Simulation summary

## ZnCuRhMg (Pmmm, #47)
HSE results
remark: doubtful: it includes the strain energy of another functional's geometry
enthalpy of formation: -0.43 eV/atom

## Bi₂TmO₄Cl (P4/mmm, #123)
r²SCAN results
enthalpy of formation: -2.17 eV/atom

## Pb₅SnSeTe₅ (Pm, #6)
SCAN+rVV10 results
remark: doubtful: it includes the strain energy of another functional's geometry
enthalpy of formation: -0.37 eV/atom

## Zn₂HgTe₃ (Cc, #9)
GGA-PBEsol results
enthalpy of formation: -0.32 eV/atom

## PtAgRu6 (P2/m)
r²SCAN results
enthalpy of formation: 0.19 eV/atom

## AuPt₃As₈ (R-3, #148)
PET-MAD-S 1.6 (machine-learned potential) results
enthalpy of formation: -0.45 eV/atom

## AlCu₂Ni₂Ti₃ (Pmm2, #25)
r²SCAN results
remark: doubtful: it includes the strain energy of another functional's geometry
enthalpy of formation: -0.27 eV/atom

## hafnium(IV) selenide (HfSe₂) (R-3m, #166)
TPSS results
remark: doubtful: it includes the strain energy of another functional's geometry
enthalpy of formation: -1.38 eV/atom

## AgCu₂Zn (P4/mmm, #123)
r²SCAN results
enthalpy of formation: 0.01 eV/atom

## Pd₅Co (R32, #155)
RPA@PBEsol results
remark: doubtful: it includes the strain energy of another functional's geometry
enthalpy of formation: -0.02 eV/atom

## CuTiHf (Cmmm, #65)
PET-OMat-S (machine-learned potential) results
enthalpy of formation: -0.11 eV/atom

## Ti3V3Ir2 (R32)
HSE results
enthalpy of formation: -0.61 eV/atom

## Ta₆Hf₂SiGe₃ (C2, #5)
r²SCAN results
enthalpy of formation: -0.48 eV/atom

## TaRbCs₂S₂Se₂ (Cmm2, #35)
GGA-PBEsol results
enthalpy of formation: -1.19 eV/atom

## AlNaS₂ (I-42d, #122)
LDA results
remark: doubtful: it includes the strain energy of another functional's geometry
enthalpy of formation: -1.30 eV/atom

## Sr2CuPBi (P21/m)
r²SCAN results
enthalpy of formation: -0.85 eV/atom